Calculated properties

Ge10Sb32Se58 glass / r²SCAN with HSE06's shift (remark: a learned potential made the glass) / n (λ = 1550 nm) 3.177
In17Te75Se8 glass / r²SCAN with HSE06's shift (remark: a learned potential made the glass) / n (λ = 1550 nm) 4.294
In7Ge11Se82 glass / r²SCAN with HSE06's shift (remark: a learned potential made the glass) / n (λ = 1550 nm) 2.665
amorphous Sb19Ge13Se40Te28 / r²SCAN with HSE06's shift (remark: a learned potential made the glass) / n (λ = 1550 nm) 3.456